{"compound": "Ti4AuInN2", "space_group": "P-6m2", "system": "neutral Ti-on-Au antisite, 32-atom cell, from the pure elements", "method": "DFT (PBEsol)", "formation enthalpy [eV]": 0.71}
{"compound": "Zr3TaSe7Te", "space_group": "Cm", "system": "neutral Zr interstitial, 36-atom cell, from the pure elements", "method": "rev-vdW-DF2", "remark": "doubtful: it includes the strain energy of another functional's geometry", "formation enthalpy [eV]": -1.47}